Relaxed structures from a DFT study of interstitial Ta in MgZnSe2 (P-4m2)

They can include metastable forms and reference structures, such as a clean host or a free molecule. Learned potentials proposed many of the starting structures, and made any amorphous part.

A periodic cell (Mg12Se24TaZn12, net moment 1 μB), relaxed in r2SCAN+rVV10 with forces of up to 0.20 eV/Å left:
49
Lattice="-4.0806 -8.1612 -5.8158 4.0806 -8.1612 5.8158 -8.1612 4.0806 5.8158" pbc="T T T"
Zn -6.112 -6.019 -2.906
Zn -2.543 -9.684 -2.403
Se -2.158 -4.08 -1.74
Se -2.014 -12.566 -1.54
Se -6.071 -4.044 -1.487
Se -6.277 -7.79 -1.252
Se -1.957 -7.685 -1.289
Mg -4.11 -8.046 0.025
Mg -8.144 -4.159 0.026
Mg -3.998 -4.002 0.041
Mg -4.029 -12.212 0.085
Mg -8.393 -7.977 0.186
Se 0.18 -2.243 0.765
Se -0.014 -10.207 1.431
Se -0.03 -14.387 1.457
Se -4.008 -10.128 1.5
Se -8.074 -2.048 1.457
Se -4.14 -6.053 1.581
Se 0.019 -6.022 1.569
Se -3.766 -2.038 1.605
Se -8.387 -5.998 1.762
Zn -5.902 -2.077 2.716
Zn -10.169 -1.981 2.7
Zn -6.049 -10.168 2.861
Zn -1.998 -10.246 2.912
Zn -2.148 -6.361 2.909
Zn -6.239 -6.075 2.883
Ta 0.057 -3.482 2.894
Zn -1.47 -1.537 3.375
Se -6.018 -0.082 4.112
Se -6.025 -12.219 4.184
Se 2.019 -8.305 4.201
Se -1.963 -8.284 4.327
Se -6.12 -8.152 4.258
Se -1.955 -4.369 4.289
Se -6.059 -4.024 4.261
Mg -8.189 -0.301 5.337
Mg -4.02 -4.054 5.741
Mg -8.13 -8.205 5.795
Mg -4.061 -8.186 5.753
Mg -8.023 -4.04 5.835
Mg 0.078 -8.226 5.874
Se -4.022 -6.114 7.241
Se 0.051 -6.126 7.329
Se -3.998 -2.028 7.258
Zn -6.075 -6.161 8.566
Zn -2.009 -6.136 8.677
Zn -5.966 -2.277 8.663
Mg -4.043 -4.043 11.402

A periodic cell (Mg12Se24TaZn12, net moment 3 μB), relaxed in r2SCAN+rVV10 with forces of up to 0.11 eV/Å left:
49
Lattice="-4.0806 -8.1612 -5.8158 4.0806 -8.1612 5.8158 -8.1612 4.0806 5.8158" pbc="T T T"
Zn -6.083 -6.023 -2.847
Zn -2.641 -9.749 -2.603
Se -2.165 -4.097 -1.725
Se -2.06 -12.42 -1.5
Se -6.065 -4.027 -1.454
Se -2.005 -7.818 -1.385
Se -6.203 -7.863 -1.256
Mg -8.147 -4.14 0.045
Mg -4.013 -12.32 0.138
Mg -4.07 -8.029 0.085
Mg -3.983 -4.003 0.067
Mg -8.338 -8.002 0.17
Se 0.12 -2.175 0.618
Se -0.03 -14.358 1.471
Se -3.998 -10.16 1.477
Se -0.012 -10.213 1.456
Se -0.014 -6.135 1.496
Se -8.054 -2.038 1.481
Se -4.112 -6.038 1.623
Se -3.722 -2.043 1.637
Se -8.395 -6.019 1.743
Ta 0.001 -3.628 2.613
Zn -5.872 -2.077 2.736
Zn -10.164 -1.99 2.709
Zn -6.026 -10.159 2.857
Zn -2.009 -10.226 2.918
Zn -6.245 -6.081 2.887
Zn -2.112 -6.26 2.971
Zn -1.391 -1.591 3.322
Se -5.996 -0.096 4.142
Se -6.012 -12.201 4.19
Se 1.988 -8.2 4.183
Se -1.966 -8.245 4.337
Se -6.117 -8.15 4.267
Se -6.049 -4.037 4.262
Se -1.926 -4.276 4.393
Mg -8.18 -0.312 5.329
Mg -8.144 -8.195 5.798
Mg -4.06 -8.167 5.776
Mg -8.064 -4.122 5.754
Mg -4.035 -4.059 5.788
Mg 0.081 -8.236 5.895
Se -4.039 -6.113 7.295
Se -4.009 -2.017 7.299
Se 0.065 -6.186 7.413
Zn -6.094 -6.126 8.623
Zn -2.022 -6.142 8.719
Zn -6.023 -2.137 8.655
Mg -4.06 -3.948 11.358

A periodic cell (Mg12Se24TaZn12, charge -1), relaxed in r2SCAN+rVV10 with forces of up to 0.15 eV/Å left:
49
Lattice="-4.0806 -8.1612 -5.8158 4.0806 -8.1612 5.8158 -8.1612 4.0806 5.8158" pbc="T T T"
Mg -4.042 -8.16 -5.74
Zn -6.057 -6.141 -2.824
Se -2.148 -8.166 -1.66
Se -2.046 -4.167 -1.572
Se -6.045 -8.122 -1.435
Se -6.038 -4.15 -1.448
Se -1.935 -11.827 -1.243
Mg -8.115 -8.205 0.047
Mg -8.116 -4.095 -0.006
Mg -3.997 -8.247 0.127
Mg -4.006 -4.09 0.071
Se 0.044 -6.254 0.891
Se -4.136 -10.405 1.425
Se 0.001 -14.229 1.502
Se -8.097 -6.121 1.515
Se -0.013 -2.103 1.528
Se -8.117 -2.049 1.523
Se -3.911 -6.138 1.586
Se -4.034 -2.016 1.553
Se 0.036 -10.03 1.656
Zn -5.986 -6.158 2.836
Zn -10.172 -6.102 2.816
Zn -10.176 -2.07 2.848
Zn -2.261 -10.404 2.872
Zn -6.036 -10.174 2.885
Zn -6.077 -2.063 2.91
Zn -2.037 -1.953 2.973
Ta 0.067 -7.418 3.092
Zn -1.925 -5.774 3.139
Zn 1.984 -5.684 3.207
Se -6.03 -4.147 4.213
Se -2 -8.484 4.331
Se -6.029 -8.132 4.322
Se -6.034 0.005 4.265
Se -6.114 -12.211 4.353
Se 2.105 -8.47 4.382
Se -2.156 -3.769 4.535
Mg 0.006 -5.139 5.01
Mg -8.191 -4.311 5.468
Mg -8.129 0.077 5.673
Mg -3.994 -8.159 5.827
Mg -8.018 -8.042 5.905
Mg 0.028 -8.054 5.951
Mg -4.197 -3.937 5.992
Se -3.947 -6.114 7.317
Se 0.087 -6.039 7.466
Se -4.156 -1.937 7.56
Zn -5.939 -6.275 8.705
Zn -1.934 -6.072 8.778

A periodic cell (Mg12Se24TaZn12, charge -1), relaxed in r2SCAN+rVV10 with forces of up to 0.10 eV/Å left:
49
Lattice="-4.0806 -8.1612 -5.8158 4.0806 -8.1612 5.8158 -8.1612 4.0806 5.8158" pbc="T T T"
Zn -2.145 -10.235 -3.005
Zn -6.116 -6.069 -2.843
Se -6.297 -8.159 -1.607
Se -2.218 -8.23 -1.613
Se -6.122 -4.054 -1.628
Se -2.026 -4.359 -1.462
Se -2.152 -11.998 -1.297
Mg -0.177 -8.355 -0.131
Mg -4.314 -7.971 -0.134
Mg -8.073 -4.159 -0.072
Mg -4.182 -4.025 -0.069
Mg -0.012 -0.093 -0.015
Mg -0.024 -12.234 0.09
Mg -4.243 -11.975 0.186
Se 0.715 -6.333 1.187
Se -0.045 -14.357 1.478
Se -4.325 -9.908 1.548
Se -8.244 -6.169 1.506
Se -4.147 -6.026 1.538
Se -0.111 -2.175 1.5
Se -8.174 -2.115 1.491
Se 0.337 -10.235 1.631
Se -4.083 -2.057 1.569
Zn -2.397 -8.575 1.908
Zn -10.212 -2.165 2.809
Ta -0.174 -7.919 2.906
Zn -6.189 -6.124 2.863
Zn -6.148 -2.073 2.903
Zn -6.276 -10.123 3.002
Zn -1.977 -6.058 3.025
Zn -2.112 -2.09 2.965
Zn 0.665 -5.789 3.987
Se 2.071 -8.563 4.248
Se -6.2 -4.128 4.249
Se -6.119 -12.242 4.321
Se -6.103 -0.009 4.266
Se -6.144 -8.088 4.381
Se -2.193 -3.998 4.437
Se -1.85 -8.823 4.604
Mg -4.025 -8.232 5.782
Mg -8.128 -0.13 5.789
Mg -4.123 -0.143 5.912
Mg 0.162 -8.085 5.985
Mg -4.271 -3.979 5.973
Se -3.866 -6.185 7.255
Se 0.047 -5.979 7.35
Se -4.188 -2.027 7.551
Zn -5.76 -6.522 8.722
Zn -1.943 -6.109 8.759

A periodic cell (Mg12Se24TaZn12, charge -1, net moment 2 μB), relaxed in r2SCAN+rVV10 with forces of up to 0.14 eV/Å left:
49
Lattice="-4.0806 -8.1612 -5.8158 4.0806 -8.1612 5.8158 -8.1612 4.0806 5.8158" pbc="T T T"
Zn -2.099 -10.215 -2.98
Zn -6.142 -6.105 -2.825
Se -6.289 -8.193 -1.587
Se -2.188 -8.207 -1.582
Se -6.125 -4.088 -1.614
Se -2.07 -4.258 -1.49
Se -2.133 -12.05 -1.349
Mg -0.125 -8.248 -0.118
Mg -4.29 -8.006 -0.127
Mg -8.067 -4.139 -0.053
Mg -0.012 -12.311 0.035
Mg -4.198 -4.042 -0.046
Mg -4.188 -12.03 0.167
Se 0.711 -6.237 1.157
Se -0.053 -14.363 1.507
Se 0.23 -10.268 1.536
Se -4.273 -9.953 1.526
Se -8.214 -6.168 1.512
Se -0.071 -2.166 1.523
Se -8.19 -2.111 1.534
Se -4.113 -6.057 1.551
Se -4.081 -2.07 1.573
Zn -2.437 -8.559 2.047
Zn -10.23 -2.124 2.849
Ta -0.113 -8.015 2.914
Zn -6.169 -6.142 2.878
Zn -6.138 -2.074 2.913
Zn -2.097 -2.098 2.943
Zn -6.232 -10.152 2.973
Zn -1.949 -6.099 3.002
Zn 0.619 -5.744 3.795
Se -6.166 -4.138 4.244
Se -6.102 -12.243 4.327
Se 2.089 -8.466 4.337
Se -6.113 0.003 4.254
Se -6.125 -8.121 4.363
Se -2.138 -4.038 4.397
Se -1.948 -8.84 4.639
Mg -4.055 -8.213 5.847
Mg -8.158 -0.09 5.756
Mg -8.118 3.985 5.848
Mg -4.218 -3.977 5.928
Mg -4.144 -0.142 5.912
Mg 0.052 -8.101 5.964
Se -3.946 -6.143 7.297
Se 0.025 -6.008 7.35
Se -4.141 -2.051 7.522
Zn -5.885 -6.394 8.717
Zn -1.974 -6.101 8.751

A periodic cell (Mg12Se24TaZn12, charge -3, net moment 2 μB), relaxed in r2SCAN+rVV10 with forces of up to 0.18 eV/Å left:
49
Lattice="-4.0806 -8.1612 -5.8158 4.0806 -8.1612 5.8158 -8.1612 4.0806 5.8158" pbc="T T T"
Zn -2.122 -10.226 -3.019
Zn -6.132 -6.151 -2.837
Se -2.207 -8.215 -1.65
Se -6.126 -4.127 -1.648
Se -6.262 -8.199 -1.548
Se -2.06 -4.343 -1.47
Se -2.125 -11.943 -1.289
Mg -4.238 -8 -0.086
Mg -8.037 -4.139 -0.051
Mg -4.209 -3.984 -0.071
Mg -0.239 -8.252 -0.013
Mg -0.012 -0.122 -0.017
Mg 0 -12.212 0.084
Mg -4.264 -12.051 0.132
Se -0.07 -14.369 1.448
Se -4.267 -9.984 1.537
Se -8.234 -6.185 1.483
Se -4.176 -6.003 1.51
Se -0.103 -2.199 1.509
Se -8.2 -2.099 1.514
Se 0.312 -10.27 1.607
Se -4.081 -2.008 1.559
Zn -2.372 -8.582 2.004
Zn -10.255 -2.147 2.804
Ta -0.153 -7.862 2.899
Zn -6.176 -6.151 2.862
Zn -6.144 -2.106 2.909
Zn -6.179 -10.153 3.012
Zn -2.12 -2.104 2.963
Zn -1.922 -6.013 3.064
Zn 0.778 -5.757 3.841
Se -6.273 -4.169 4.236
Se -6.108 0.003 4.23
Se 2.117 -8.573 4.295
Se -6.082 -12.262 4.36
Se -6.109 -8.112 4.387
Se -2.301 -3.954 4.499
Se -1.959 -8.953 4.634
Mg -3.982 -8.194 5.803
Mg 0.061 -8.048 5.826
Mg -8.146 -0.168 5.773
Mg -4.16 -0.179 5.916
Mg -4.422 -3.908 6.028
Se -7.273 -2.174 6.87
Se -3.904 -6.131 7.272
Se 0.037 -6.021 7.35
Se -4.118 -1.998 7.629
Zn -5.822 -6.479 8.724
Zn -1.952 -6.094 8.743

A periodic cell (Mg12Se24TaZn12, charge -3), relaxed in r2SCAN+rVV10:
49
Lattice="-4.0806 -8.1612 -5.8158 4.0806 -8.1612 5.8158 -8.1612 4.0806 5.8158" pbc="T T T"
Zn -6.112 -6.135 -2.809
Se -2.215 -8.244 -1.648
Se -6.105 -4.106 -1.625
Se -6.269 -8.201 -1.541
Se -2.072 -4.38 -1.475
Se -2.114 -11.964 -1.292
Mg -4.238 -8.016 -0.077
Mg -8.051 -4.126 -0.065
Mg -0.25 -8.163 -0.002
Mg -4.19 -4.029 -0.033
Mg -0.044 -0.107 -0.019
Mg -0.003 -12.195 0.096
Mg -4.264 -12.075 0.1
Se -0.075 -14.357 1.448
Se -4.234 -10.012 1.522
Se -8.226 -6.17 1.482
Se -0.106 -2.174 1.511
Se -8.211 -2.103 1.521
Se -4.119 -1.984 1.519
Se 0.388 -10.227 1.574
Se -4.144 -6.038 1.552
Zn -2.309 -8.62 1.965
Zn -10.279 -6.171 2.792
Zn -10.263 -2.187 2.806
Ta -0.105 -7.892 2.915
Zn -6.169 -6.136 2.876
Zn -6.15 -2.097 2.904
Zn -2.158 -2.081 2.921
Zn -6.172 -10.149 2.967
Zn -1.861 -6.023 3.135
Zn 0.895 -5.848 3.882
Se -6.103 0.01 4.225
Se 2.062 -8.685 4.336
Se -6.271 -4.146 4.253
Se -6.11 -12.238 4.364
Se -6.134 -8.121 4.372
Se -2.292 -3.942 4.458
Se -2.039 -8.897 4.577
Mg -8.153 -0.111 5.74
Mg -4.028 -8.2 5.816
Mg -0.059 -7.98 5.795
Mg -4.171 -0.169 5.927
Mg -4.384 -3.938 6.011
Se -7.375 -2.095 6.904
Se -3.868 -6.139 7.273
Se 0.051 -6 7.381
Se -4.141 -2.018 7.614
Zn -5.782 -6.537 8.716
Zn -1.929 -6.077 8.766

A periodic cell (Mg12Se24TaZn12, charge +2, net moment 3 μB), relaxed in r2SCAN+rVV10 with forces of up to 0.14 eV/Å left:
49
Lattice="-4.0806 -8.1612 -5.8158 4.0806 -8.1612 5.8158 -8.1612 4.0806 5.8158" pbc="T T T"
Zn -6.024 -6.16 -2.851
Zn -2.067 -6.191 -2.944
Se -6.153 -8.229 -1.564
Se -2.029 -12.25 -1.529
Se -2.032 -8.197 -1.542
Se -5.999 -4.072 -1.451
Se -2.102 -4.081 -1.532
Mg -4.096 -8.236 -0.07
Mg -0.006 -12.292 0.008
Mg -8.148 -4.088 0.033
Mg -0.016 -0.044 0.014
Mg -4.017 -4.399 0.22
Se -4.064 -2.083 1.368
Se -0.007 -14.317 1.518
Se -4.212 -10.233 1.501
Se 0.029 -10.2 1.523
Se -8.123 -6.157 1.499
Se -0.002 -6.133 1.48
Se 0.044 -2.082 1.496
Se -8.181 -2.049 1.534
Se -4.055 -6.37 1.665
Zn -2.244 -10.231 2.756
Zn -1.983 -2.081 2.831
Zn -6.159 -6.183 2.949
Zn -1.955 -6.156 2.913
Zn -10.154 -6.146 2.874
Zn 1.999 -6.084 2.869
Zn -6.141 -2.078 2.854
Zn -6.206 -10.22 2.978
Se -6.09 -4.101 4.241
Se -2.043 -4.101 4.231
Se -6.101 -0.052 4.243
Se -6.126 -12.246 4.346
Ta 0.025 -10.227 4.292
Se -6.116 -8.192 4.343
Se -1.908 -8.222 4.35
Se 1.962 -8.193 4.3
Mg -4.053 -8.22 5.805
Mg -8.132 -4.061 5.758
Mg -0.01 -4.07 5.751
Mg -4.064 -4.05 5.769
Mg -4.092 -0.051 5.822
Mg -8.135 -0.009 5.774
Mg 0.044 -7.917 6.063
Se -3.914 -6.125 7.259
Se -4.109 -2.079 7.368
Se 0.062 -5.933 7.491
Zn -5.858 -6.129 8.56
Zn -1.993 -6.114 8.816

A periodic cell (Mg12Se24TaZn12, charge +2, net moment 3 μB), relaxed in r2SCAN+rVV10 with forces of up to 0.14 eV/Å left:
49
Lattice="-4.0806 -8.1612 -5.8158 4.0806 -8.1612 5.8158 -8.1612 4.0806 5.8158" pbc="T T T"
Se -4.078 -6.341 -4.186
Zn -2.267 -10.197 -3.096
Zn -6.185 -6.154 -2.912
Se -6.117 -4.07 -1.617
Se -2.069 -4.07 -1.624
Se -1.95 -12.2 -1.483
Se -6.144 -8.163 -1.517
Se -1.933 -8.188 -1.501
Mg -4.083 -8.187 -0.051
Mg -8.157 -4.027 -0.095
Mg -4.093 -4.02 -0.087
Mg -4.101 -12.213 0
Mg 0.033 -12.53 0.188
Mg 0.023 -7.883 0.209
Se -0.008 -10.21 1.33
Se -3.944 -6.093 1.408
Se -8.181 -2.019 1.442
Se -4.128 -10.173 1.5
Se -8.163 -6.087 1.489
Se -4.137 -2.049 1.508
Se -0.153 -2.045 1.463
Se 0.028 -5.903 1.641
Zn -5.891 -6.102 2.704
Zn -6.173 -10.238 2.848
Zn -2.084 -10.203 2.814
Zn -6.183 -1.99 2.833
Zn -10.135 -2.045 2.872
Zn -2.15 -2.029 2.929
Zn -2.027 -6.074 2.968
Se -6.139 -12.246 4.244
Se -2.051 -8.177 4.204
Se 1.979 -8.191 4.218
Se -6.133 0.018 4.245
Se -6.206 -8.131 4.256
Ta -8.16 -6.117 4.257
Se -6.217 -4.09 4.266
Se -2.073 -4.044 4.308
Mg -4.077 -8.132 5.744
Mg -8.195 0.037 5.712
Mg -0.044 -8.178 5.783
Mg -4.114 -4.085 5.8
Mg -4.112 -0.016 5.786
Se -4.061 -6.124 7.28
Se 0.009 -6.124 7.276
Se -4.111 -2.037 7.304
Zn -6.088 -6.124 8.616
Zn -2.016 -6.113 8.659
Zn -6.057 -2.044 8.74
Mg -4.124 -4.127 11.529

A periodic cell (Mg12Se24TaZn12, charge -1), relaxed in r2SCAN+rVV10 with forces of up to 0.12 eV/Å left:
49
Lattice="-4.0806 -8.1612 -5.8158 4.0806 -8.1612 5.8158 -8.1612 4.0806 5.8158" pbc="T T T"
Zn -2.166 -10.255 -3.022
Zn -6.129 -6.07 -2.845
Se -6.353 -8.205 -1.679
Se -2.267 -8.259 -1.63
Se -2.014 -4.398 -1.484
Se -2.105 -11.975 -1.257
Mg -4.405 -8.293 -0.159
Mg -4.211 -4.12 -0.186
Mg -0.254 -8.35 -0.11
Mg -8.084 -4.189 -0.115
Mg 0.021 -12.222 0.118
Mg -4.168 -11.945 0.306
Se -4.455 -6.169 1.285
Se -0.063 -14.378 1.46
Se -8.302 -6.194 1.47
Se -4.137 -2.238 1.549
Se -0.136 -2.231 1.484
Se -8.195 -2.149 1.458
Se 0.222 -10.202 1.68
Se -3.954 -9.917 1.703
Zn -2.46 -7.403 1.789
Zn -6.049 -10.171 2.834
Zn -10.234 -2.21 2.781
Ta -0.216 -7.844 2.859
Zn -6.291 -6.237 2.892
Zn -6.2 -2.163 2.898
Zn -2.151 -2.13 2.903
Zn -1.504 -5.774 3.595
Zn 1.032 -5.861 3.928
Se -2.081 -12.173 4.115
Se -6.257 -4.214 4.245
Se -6.114 -0.07 4.215
Se -6.12 -12.282 4.277
Se 2.03 -8.542 4.296
Se -6.143 -8.167 4.373
Se -1.882 -8.657 4.564
Se -2.227 -3.811 4.657
Mg -4.054 -8.223 5.796
Mg -8.111 -0.184 5.772
Mg -8.146 3.961 5.788
Mg -4.146 -0.17 5.881
Mg 0.12 -8.239 6.055
Mg -4.423 -3.963 6.065
Se -7.289 -2.273 6.987
Se -3.943 -6.185 7.287
Se 0.038 -6.058 7.313
Se -4.09 -1.996 7.592
Zn -5.853 -6.508 8.732
Zn -1.956 -6.146 8.733

A periodic cell (Mg12Se24TaZn12, charge -1, net moment 2 μB), relaxed in r2SCAN+rVV10 with forces of up to 0.14 eV/Å left:
49
Lattice="-4.0806 -8.1612 -5.8158 4.0806 -8.1612 5.8158 -8.1612 4.0806 5.8158" pbc="T T T"
Zn -2.113 -6.25 -2.977
Zn -2.143 -10.264 -2.949
Zn -6.192 -6.168 -2.79
Se -6.244 -4.083 -1.701
Se -6.356 -8.258 -1.56
Se -2.247 -8.247 -1.581
Se -2.128 -4.255 -1.553
Se -2.098 -12.101 -1.331
Mg -4.287 -4.009 -0.195
Mg -4.344 -8.287 -0.074
Mg -8.134 -4.192 -0.084
Mg 0.009 -12.292 0.074
Mg 0.008 -0.121 0.051
Mg -4.065 -11.962 0.348
Se 0.593 -6.295 0.956
Se -4.451 -6.103 1.244
Se -0.101 -14.385 1.513
Se -8.302 -6.21 1.501
Se -8.234 -2.161 1.507
Se -0.116 -2.213 1.532
Se 0.097 -10.223 1.559
Se -4.109 -2.173 1.572
Se -4.012 -9.944 1.751
Zn -2.448 -6.979 2.095
Zn -6.106 -10.212 2.88
Ta -0.233 -7.92 2.864
Zn -6.252 -6.267 2.866
Zn -6.192 -2.15 2.881
Zn -2.127 -2.134 2.94
Zn 1.691 -6.016 3.276
Zn -1.003 -5.779 3.961
Se -6.137 -4.235 4.187
Se -6.163 -0.055 4.208
Se -6.173 -12.305 4.303
Se 2.029 -8.473 4.349
Se -6.142 -8.188 4.363
Se -1.957 -8.834 4.54
Se -2.11 -3.82 4.694
Mg -8.284 -4.303 5.577
Mg -8.226 -0.063 5.691
Mg -4.039 -8.264 5.798
Mg -4.244 -0.175 5.91
Mg -0.018 -8.201 5.982
Mg -4.325 -4.018 6.001
Se -4.005 -6.199 7.286
Se -0.003 -6.082 7.326
Se -4.217 -2.058 7.638
Zn -5.98 -6.38 8.654
Zn -2.001 -6.147 8.719

A periodic cell (Mg24Se48TaZn24, charge -1), relaxed in r2SCAN+rVV10:
97
Lattice="0 8.1612 11.6317 8.1612 -12.2419 0 8.1612 12.2419 0" pbc="T T T"
Mg 8.066 -8.177 0.02
Mg 8.151 -4.09 0.022
Mg 12.217 -4.042 0.018
Mg 4.085 -0.018 0.043
Mg 8.156 12.219 0.017
Mg 4.088 -4.176 0.117
Mg 8.164 0.012 0.108
Mg 12.176 4.178 0.115
Se 8.804 5.972 1.164
Se 3.904 2.124 1.409
Se 8.185 -10.213 1.539
Se 8.169 -6.141 1.526
Se 12.201 -2.012 1.543
Se 12.405 2.024 1.499
Se 8.111 10.167 1.544
Se 4.061 -2.056 1.558
Se 8.118 -2.07 1.566
Se 8.447 2.056 1.616
Se 3.996 6.198 1.556
Se 12.192 6.124 1.676
Zn 5.759 3.518 1.962
Zn 6.098 -6.138 2.828
Zn 10.155 -6.112 2.938
Zn 10.155 -2.124 2.927
Zn 10.486 1.736 2.946
Ta 7.936 4.37 2.925
Zn 6.06 10.295 2.936
Zn 10.172 10.312 2.886
Zn 2.021 2.103 2.963
Zn 14.353 2.069 2.96
Zn 6.146 6.199 2.983
Zn 6.078 -2.049 3.054
Zn 8.85 6.526 3.883
Se 6.112 0.029 4.197
Se 6.09 -4.157 4.308
Se 10.13 -4.124 4.349
Se 2.058 0.07 4.321
Se 10.199 3.782 4.279
Se 14.321 4.099 4.319
Se 10.221 -0.182 4.398
Se 14.296 0.049 4.351
Se 2.104 4.115 4.351
Se 6.012 8.314 4.361
Se 10.084 8.452 4.503
Se 6.294 3.5 4.672
Mg 4.184 -0.022 5.769
Mg 8.05 0.028 5.765
Mg 0.03 4.099 5.839
Mg 12.239 4.089 5.78
Mg 12.231 8.121 5.827
Mg 8.084 -4.07 5.857
Mg 12.257 -0.019 5.887
Mg 4.136 4.064 5.897
Mg 3.994 8.195 5.868
Mg 8.191 12.282 5.857
Mg 8.326 4.146 6.046
Mg 7.994 8.344 5.993
Se 8.114 -2.015 7.348
Se 12.233 2.069 7.347
Se 12.251 10.176 7.323
Se 8.176 -6.119 7.372
Se 4.076 1.995 7.369
Se 8.163 2.013 7.413
Se 4.117 6.14 7.37
Se 12.22 6.093 7.364
Se 8.164 6.237 7.449
Se 4.029 10.195 7.417
Se 8.18 14.32 7.38
Se 8.106 10.332 7.491
Zn 10.12 -2.059 8.742
Zn 6.088 -2.026 8.743
Zn 10.192 2.047 8.724
Zn 2.064 6.112 8.744
Zn 14.287 6.102 8.732
Zn 10.255 10.179 8.715
Zn 6.118 14.314 8.703
Zn 6.105 2.027 8.761
Zn 6.117 6.123 8.82
Zn 10.212 6.153 8.807
Zn 6.036 10.231 8.805
Zn 10.226 14.266 8.765
Se 6.03 -0.011 10.144
Se 10.054 0.008 10.062
Se 2.094 4.088 10.116
Se 6.099 4.072 10.148
Se 10.192 4.084 10.119
Se 14.276 4.076 10.139
Se 2.044 8.149 10.132
Se 14.296 8.145 10.091
Se 10.23 12.192 10.074
Se 5.981 12.295 10.11
Se 6.137 8.195 10.185
Se 10.192 8.184 10.166
Mg 8.101 12.075 11.461
Mg 12.272 8.165 11.623
Mg 3.866 12.375 11.555
Mg 8.197 16.308 11.608

A periodic cell (Mg24Se48TaZn24, charge -1), relaxed in r2SCAN+rVV10:
97
Lattice="0 8.1612 11.6317 8.1612 -12.2419 0 8.1612 12.2419 0" pbc="T T T"
Mg 8.051 -8.165 0.033
Mg 8.152 -4.06 0.039
Mg 12.257 0.002 0.007
Mg 8.167 12.233 0.029
Mg 4.112 -4.153 0.114
Mg 4.068 0.077 0.123
Mg 8.121 0.07 0.112
Mg 12.16 4.18 0.116
Se 8.893 6.011 1.195
Se 3.671 6.07 1.224
Se 8.198 -10.205 1.547
Se 8.115 -6.12 1.535
Se 4.095 -2.037 1.547
Se 12.231 -2.034 1.547
Se 12.373 2.033 1.511
Se 8.135 -2.024 1.565
Se 4.188 2.111 1.579
Se 8.159 10.179 1.569
Se 8.304 2.114 1.66
Se 12.201 6.136 1.667
Zn 5.681 4.941 1.797
Zn 2.155 2.058 2.832
Zn 10.102 -6.189 2.945
Zn 6.075 -6.115 2.86
Zn 10.168 -2.096 2.929
Zn 10.396 1.795 2.892
Zn 14.351 2.11 2.943
Ta 7.858 4.43 2.9
Zn 10.242 10.336 2.901
Zn 6.105 10.397 2.898
Zn 6.096 -2.005 3.053
Zn 6.669 6.535 3.6
Zn 9.247 6.406 3.826
Se 6.122 0.049 4.231
Se 6.119 -4.119 4.305
Se 10.174 -4.144 4.296
Se 2.063 0.078 4.32
Se 10.204 3.841 4.312
Se 2.095 4.059 4.327
Se 14.32 4.122 4.332
Se 10.216 -0.131 4.377
Se 14.298 0.106 4.358
Se 10.214 8.433 4.503
Se 6.257 3.568 4.593
Se 6.024 8.574 4.552
Mg 8.129 -4.102 5.818
Mg 4.178 -0.014 5.78
Mg 8.058 -0.008 5.787
Mg 0.044 4.085 5.838
Mg 12.261 4.094 5.816
Mg 12.247 -0.005 5.882
Mg 4.113 4.057 5.881
Mg 3.942 8.182 5.924
Mg 12.322 8.157 5.89
Mg 8.205 12.286 5.855
Mg 8.132 8.332 5.986
Mg 8.276 4.078 6.056
Se 8.095 -2.069 7.33
Se 8.196 -6.123 7.374
Se 4.073 2.005 7.376
Se 8.15 1.978 7.43
Se 12.22 2.07 7.365
Se 4.126 6.119 7.375
Se 12.239 6.107 7.388
Se 8.17 6.213 7.419
Se 4.002 10.209 7.42
Se 12.242 10.208 7.366
Se 8.184 14.314 7.391
Se 8.138 10.327 7.484
Zn 10.084 -2.105 8.731
Zn 14.313 6.111 8.746
Zn 6.115 14.303 8.706
Zn 6.094 -2.028 8.755
Zn 6.092 2.028 8.78
Zn 10.187 2.046 8.762
Zn 2.078 6.113 8.755
Zn 6.132 6.15 8.82
Zn 10.203 6.174 8.797
Zn 6.053 10.201 8.764
Zn 10.243 10.208 8.761
Zn 10.229 14.262 8.784
Se 9.987 -0.043 10.025
Se 2.114 4.094 10.12
Se 6.117 4.088 10.145
Se 10.181 4.114 10.11
Se 14.295 8.145 10.121
Se 10.183 12.209 10.122
Se 5.953 12.268 10.078
Se 6.16 16.312 10.145
Se 6.018 -0.012 10.156
Se 2.055 8.138 10.153
Se 6.103 8.194 10.187
Se 10.173 8.194 10.185
Mg 3.807 12.045 11.494
Mg 8.021 12.127 11.503
Mg 12.24 4.13 11.598
Mg 8.233 16.327 11.627

A periodic cell (Mg12Se24TaZn12, charge -3), relaxed in r2SCAN+rVV10 with forces of up to 0.20 eV/Å left:
49
Lattice="-4.0806 -8.1612 -5.8158 4.0806 -8.1612 5.8158 -8.1612 4.0806 5.8158" pbc="T T T"
Zn -2.145 -10.272 -3.028
Zn -6.164 -6.168 -2.799
Se -2.244 -8.266 -1.667
Se -6.175 -4.1 -1.677
Se -6.333 -8.265 -1.583
Se -2.08 -4.407 -1.496
Se -2.051 -11.924 -1.244
Mg -4.302 -8.269 -0.109
Mg -8.088 -4.194 -0.083
Mg -4.232 -4.062 -0.137
Mg -0.306 -8.207 0.005
Mg -0.044 -0.134 -0.012
Mg 0.06 -12.184 0.129
Mg -4.18 -12.005 0.228
Se -4.411 -6.147 1.32
Se -0.107 -14.376 1.449
Se -8.28 -6.23 1.463
Se -0.138 -2.237 1.506
Se -8.223 -2.15 1.483
Se -4.173 -2.094 1.502
Se 0.233 -10.198 1.638
Se -3.966 -10.002 1.655
Zn -2.324 -7.241 1.899
Zn -6.014 -10.197 2.845
Zn -10.281 -2.214 2.779
Ta -0.08 -7.779 2.912
Zn -6.251 -6.266 2.904
Zn -6.196 -2.187 2.904
Zn -2.198 -2.143 2.885
Zn 1.347 -5.843 3.664
Zn -1.272 -5.813 3.847
Se -6.3 -4.253 4.228
Se -6.128 -0.044 4.175
Se -6.137 -12.288 4.34
Se -2.059 -8.842 4.395
Se 2.003 -8.705 4.398
Se -6.107 -8.2 4.386
Se -2.281 -3.82 4.654
Mg -8.155 -0.151 5.717
Mg -3.981 -8.223 5.793
Mg -0.147 -8.062 5.818
Mg -4.228 -0.231 5.914
Mg -4.514 -3.941 6.081
Se -7.251 -2.153 6.776
Se -3.952 -6.168 7.287
Se 0.015 -6.054 7.355
Se -4.088 -2.027 7.675
Zn -5.895 -6.526 8.701
Zn -1.968 -6.111 8.743
